Compound; System; Functional; Remark; Result
ZnO (zinc oxide); copper replacing zinc next to sodium replacing zinc (Cu(Zn)–Na(Zn)), charge -1, spin 1/2, about Cs symmetry, nucleus: O with 4 Zn at 1.97 to 1.99 Å, 4.92 Å from the atom with the most spin, mean of 2 alike; r2SCAN on HSE06 geometries; in a test radical the isotropic part was over 25% off the all-electron value; "isotropic ¹⁷O HFCC -1.80 MHz; anisotropic part b of the ¹⁷O hyperfine interaction (A∥ = a_iso + 2b) -0.73 MHz"
amorphous oxide of In and Ga in the atomic ratio 1:2; "Ga atom (bonded to 4 O; 2.84 Å from the defect) at an O vacancy (charge +2; the missing O was bonded to 1 In and 2 Ga; nearest metals Ga at 2.1 Å, Ga at 2.4 Å, Ga at 2.8 Å, In at 3.2 Å and Ga at 3.4 Å)"; LAK on r2SCAN geometries; "such values missed their lab check; a learned potential made the glass; includes a lasting rearrangement of the glass"; ⁷¹Ga quadrupole coupling C_Q (eQV_zz/h) 14.5 MHz